DFT (r2SCAN) predicts that self-trapped holes (a peroxide at charge +2) in amorphous InGaZnO4 of low density (5.53 g/cm³) (on atoms within a few Å of an O site at the top of the valence band, originally bonded to Ga at 1.83 Å, Zn at 1.90 Å, Zn at 1.91 Å, Fermi level at the conduction band minimum, against the perfect film) (remark: a learned potential made the glass; not checked against measurements, and a related check on crystals missed; one site in one model; the holes would rather be in the valence band) has an E_f (q = +2) of 3.58 eV.
optB88-vdW//rev-vdW-DF2 predicts that CF₃CO(ads) on Ru(0001) (remark: the same calculation in rev-vdW-DF2 missed its lab check) has an energy of formation from H₂O(g), CH₄(g), HF(g) and H₂(g) of 3.35 eV.
RPBE//rev-vdW-DF2 gives BH(ads) on Mo(111) (remark: the same calculation in rev-vdW-DF2 missed its lab check) a formation energy relative to BH₃(g) and H₂(g) of -1.54 eV.
RPBE//rev-vdW-DF2 gives HCO adsorbed on Ir(111) (remark: the same calculation in rev-vdW-DF2 missed its lab check) a formation energy referenced to gas-phase CH₄, H₂O and H₂ of 1.79 eV.